Computed values

ordered Cd0.8Zn0.2O(211) in I-4, #82; r2SCAN; surface energy 1.1 J/m2